DFT results

* fcc Co, neutral N interstitial, 27-atom cell: DFT (PBEsol) density of states within about 0.4 eV of the Fermi level 1.127 states/eV per atom, spin polarisation near the Fermi level -50.89 %, net spin moment of the cell 39.56 μB, largest spin moment on one atom 1.683 μB
* ordered LiCl$_{0.5}$Br$_{0.5}$(1 1 0) surface (P4/mmm), 10.7 Å film: HSE06@PBE computed band gap 6.48 eV
* Ga$_2$AlAsSb$_2$ (Imm2): LAK (remark: doubtful) mean electron mass 0.08 electron masses
* SnSeS, (110)-oriented film, about 8 Å thick ({100} on the underlying cubic axes): DFT (PBE) electron affinity 5.23 eV
* Ca$_2$Mg$_3$Si (R$\bar{3}$m), Ga substituting for Si, 1 in 4: DFT (PBE) density of states within about 0.4 eV of the Fermi level 0.627 states/eV per atom
* ordered TaGa$_{0.5}$Al$_{0.5}$(1 1 0) surface (Pmmm), 4.6 Å film: DFT (PBEsol) density of states within about 0.2 eV of the Fermi level 0.765 states/eV per atom
* Pb5S4Se (C2/m): PET-MAD-S 1.6 (machine-learned potential) bulk modulus 54 GPa
* ZrLi (P4/nmm): DFT (PBEsol) lattice constant a 3.017 Å, lattice constant c 9.190 Å, density 3.898 g/cm³, mean distance to the nearest neighbour 3.007 Å, shortest distance between two atoms 2.998 Å